Computed values

| Formula | Symmetry | Case | Functional | Result |
|---|---|---|---|---|
| Cd$_3$Mg$_2$SeTe$_4$ | #160 | (10$\bar{1}$0) plane strained biaxially by +2.4%, remaining dimensions unchanged | PET-MAD-S 1.6 (machine-learned potential) | lowest optical phonon at the zone centre (negative if imaginary) 22.29 cm⁻¹ |
| Hf$_2$Se$_4$Te$_2$Zr | #156 | pressure: 2 GPa | rVV10 | lowest optical phonon at the zone centre (negative if imaginary) 23.12 cm⁻¹ |
| rock-salt CdS | #225 | uniaxially strained by +1.5% along [001] | vdW-DF-C09 | lowest optical phonon at the zone centre (negative if imaginary) 115.9 cm⁻¹ |
| RbCd2BO3BrCl | R3 | - | MACE-MPA-0 (machine-learned potential) | lowest optical phonon at the zone centre (negative if imaginary) 13.02 cm⁻¹ |
| F$_4$La$_2$SrTe$_2$ | #139 | - | DFT (r2SCAN) | lowest optical phonon at the zone centre (negative if imaginary) 61.80 cm⁻¹ |
| tetrarooseveltite (AsBiO$_4$) | - | - | DFT-PBEsol | lowest optical phonon at the zone centre (negative if imaginary) 79.63 cm⁻¹ |
| indium gallium aluminum arsenide InGa$_2$Al$_3$As$_6$ | #25 | - | DFT (r2SCAN) | lowest optical phonon at the zone centre (negative if imaginary) 54.46 cm⁻¹; mean lattice thermal conductivity at 300 K 22.34 W/(m K); mean lattice thermal conductivity at 300 K with a single isotope of each element 22.50 W/(m K) |
| scandium calcium bismuth oxide ScCa$_2$BiO$_6$ | #146 | - | SevenNet-0 (machine-learned potential) | lowest optical phonon at the zone centre (negative if imaginary) 155.6 cm⁻¹ |